Computed values

GGA-PBE run on SrSnSe2 [R-3m], (11-20) surface plane, thickness t = 4.4 Å finished: surface energy per unit area = 0.27 J m-2
PET-OMat-S (machine-learned potential) run on Hg [P6/mmm], (11-20) surface plane, thickness t = 5.6 Å finished: surface energy per unit area = 0.05 J m-2
WC run on L10 AuCu [P4/mmm], (110) surface plane, thickness t = 6.1 Å (remark: doubtful: it includes the strain energy of another functional's geometry) finished: surface energy per unit area = 1.39 J m-2
optB88-vdW run on rock-salt PbTe [Fm-3m], (001) surface plane, thickness t = 9.7 Å finished: surface energy per unit area = 0.37 J m-2
MACE-MPA-0 (machine-learned potential) run on YSc2N3 [Cmcm], (001) surface, 11.7 Å film finished: surface energy per unit area = 1.16 J m-2
GGA-PBEsol run on CsCl-type TiZn, (110) surface plane, thickness t = 4.4 Å finished: surface energy per unit area = 1.95 J m-2
PET-MAD-S 1.6 (machine-learned potential) run on LiNbS3 [R3c], (11-20) surface plane, thickness t = 6.3 Å finished: surface energy per unit area = 0.32 J m-2
RPBE run on MoAs2 [I4/mmm], (100) surface, 5.0 Å film (remark: doubtful: it includes the strain energy of another functional's geometry) finished: surface energy per unit area = 0.72 J m-2
DFT-LDA run on orthorhombic MgGeN2 [Pna2_1], (100) surface plane, thickness t = 5.6 Å (remark: doubtful: it includes the strain energy of another functional's geometry) finished: surface energy per unit area = 1.81 J m-2
PET-MAD-S 1.6+D3(BJ) (machine-learned potential) run on Ga5P2As2Sb [R3m], (11-20) surface plane, thickness t = 6.1 Å finished: surface energy per unit area = 0.84 J m-2
GGA-PBE run on HfO2 [Pca21], (010) surface, 10.0 Å film (remark: doubtful: it includes the strain energy of another functional's geometry) finished: surface energy per unit area = 1.86 J m-2
PET-OMat-S (machine-learned potential) run on LaNiGa2 [Cmmm], (100) surface plane, thickness t = 6.4 Å finished: surface energy per unit area = 1.01 J m-2
PET-MAD-S 1.6 (machine-learned potential) run on Cs2KRbS6 [Cm], (010) surface plane, thickness t = 7.6 Å finished: surface energy per unit area = 0.25 J m-2
revPBE run on FeCo4 [I4/mmm], (110) surface plane, thickness t = 6.9 Å (remark: doubtful: it includes the strain energy of another functional's geometry) finished: surface energy per unit area = 2.49 J m-2
GGA-PBEsol run on Y2BiO2 [I4/mmm], (101) surface, 3.7 Å film finished: surface energy per unit area = 0.91 J m-2
PET-MAD-S 1.6 (machine-learned potential) run on C54 TiSi2, (100) surface plane, thickness t = 3.6 Å finished: surface energy per unit area = 1.96 J m-2